Computed values

KNp3O9 (space group Pm, monoclinic); r2SCAN shifted to the HSE06 gap; 589 nm index of refraction with vibration direction nearly normal to (001): 2.11; refractive index n at 3° from [100] (λ = 589 nm): 2.17; real part of the refractive index for E ∥ b at 589 nm: 2.26
La6BiSb2As3 (space group C2/m); r2SCAN+rVV10; DOS(EF) (with SOC): 0.10 per eV per atom
WMnB (space group C2/m); r²SCAN; g(EF): 0.30 per eV per atom
K3CdF7 (space group Cm, monoclinic); HSE; theoretical lowest direct bandgap: 2.74 eV